Computed values

| crystal | system | method | remark | result |
|---|---|---|---|---|
| dehydrated amorphous SiO2 with strained, exposed Si sites and 1.4 free OH/nm² | C atom (in CH3AlCl; bonded to 3 H and Al) of reacted AlMe2Cl (split into CH3AlCl (on O) and CH3 (on Si)), surface concentration Γ = 0.69 nm⁻² | HSE06 ΔSCF on r2SCAN+rVV10 geometries | not checked against measurements; one small patch, and a learned potential made the glass; the surface is metastable, as it has a lower form; other products may be lower | C 1s CLS (reference: C bonded to 3 H and Al in AlMe2Cl gas) 0.14 eV |
| bare Ru(0001) | C atom (bonded to 3 H and C; one of 2 alike) of intact adsorbed SiMe3(NEt2), coverage 0.99 per nm² | RPBE ΔSCF on r2SCAN+rVV10 geometries | not checked against measurements; the hole is probably overscreened in this small cell; a charge-transfer final state, so the main line may lie higher | core-level C 1s binding-energy shift (relative to C bonded to 3 H and C in gaseous SiMe3(NEt2), after adding the adsorbate-free surface's work function) 0.04 eV |
| Ir(111), with a quarter layer of O in fcc hollows (2×2) | C atom (bonded to H, N and C; one of 2 alike) of intact adsorbed pyridine, coverage 0.98 per nm² | PBEsol ΔSCF on r2SCAN+rVV10 geometries | not checked against measurements; at best metastable, as a reacted form is lower | core-level C 1s binding-energy shift (relative to C bonded to H, N and C in gaseous pyridine, after adding the adsorbate-free surface's work function) -0.73 eV |
| hydroxylated monoclinic HfO2(-111), with 2.3 terminal OH and 2.3 bridging OH per nm² | C atom (in C10H24MoN3; bonded to N and 3 C; C-N 1.49 Å, C-C 1.53 to 1.54 Å) of the adsorbed product of the step O-H* + Mo(NtBu)2(NMe2)2 → O-Mo(NtBu)2(NMe2)* + HNMe2, coverage 0.76 per nm² | r2SCAN ΔSCF on r2SCAN+rVV10 geometries | not checked against measurements; the product may have lower forms | core-level C 1s binding-energy shift (relative to C bonded to N and 3 C in gaseous Mo(NtBu)2(NMe2)2) -0.34 eV; initial-state part of the C 1s shift (relative to C bonded to N and 3 C in gaseous Mo(NtBu)2(NMe2)2) 0.61 eV; final-state (screening) part of the C 1s shift (relative to C bonded to N and 3 C in gaseous Mo(NtBu)2(NMe2)2) -0.95 eV |
| pristine molybdenum (110) substrate | C atom (in C2H6Al; bonded to 3 H and Al, and to Mo of the surface) of the adsorbed product of the step AlMe3 → AlMe2* + Me*, surface concentration Γ = 0.89 nm⁻² | PBEsol ΔSCF on r2SCAN+rVV10 geometries | not checked against measurements; the product may have lower forms | C 1s core-level shift (CLS) referenced to C coordinated by 3 H and Al in the free AlMe3 molecule, aligned to the vacuum level by adding the adsorbate-free surface's work function -1.25 eV |
| pristine copper (111) substrate | C atom (bonded to 3 H and C) of intact adsorbed Si(nPr)(OMe)3, surface concentration Γ = 0.67 nm⁻² | r2SCAN ΔSCF on r2SCAN+rVV10 geometries | not checked against measurements; the hole is probably overscreened in this small cell | core-level C 1s binding-energy shift (relative to C bonded to 3 H and C in gaseous Si(nPr)(OMe)3, after adding the adsorbate-free surface's work function) -0.52 eV; final-state (screening) part of the C 1s shift (relative to C bonded to 3 H and C in gaseous Si(nPr)(OMe)3, after adding the adsorbate-free surface's work function) -1.46 eV |
| corundum (Al2O3) | C(Al)–Zn(Al) pair, charge 0, atom: C with 3 O at 1.28 to 1.32 Å, part of the defect | HSE06 ΔSCF on r2SCAN geometries | such values missed their lab check | C 1s core-level binding energy shift relative to substitutional C on the Al site in charge state +1 -0.49 eV |